r2SCAN gives GdAu2 in I4/mmm, tetragonal a crystal elongation from the Wulff construction of 1.22, a flatness of the Wulff construction of 1, a Wulff area fraction of the main facet family of 38 %, a Wulff-shape surface energy Σγ_hkl A_hkl/ΣA_hkl of 1.07 J/m2, a formation energy of a 5-nanometer particle of -0.666 eV/atom and a sphericity of the equilibrium crystal shape of 0.92.
r2SCAN gives Mn4Fe3Al in Pmmm a mass density of 6.68 g/cm^3, a signed distance to the hull of all other phases (positive above) of 81 meV atom⁻¹, an atomization energy per atom of 3.83 eV/atom and a Fermi-level density of states of 0.49 per eV per atom.
r2SCAN+rVV10 gives stannite-type Cu2ZnSiTe4 a V/N of 26.2 Å3/atom.
r2SCAN gives Zr2O in P312, trigonal a crystal elongation from the Wulff construction of 1, a flatness of the Wulff construction of 1.064, a Wulff area fraction of the main facet family of 40 %, a Wulff-shape surface energy Σγ_hkl A_hkl/ΣA_hkl of 1.76 J/m2, a formation energy of a 5-nanometer particle of -1.733 eV/atom and a sphericity of the equilibrium crystal shape of 0.94.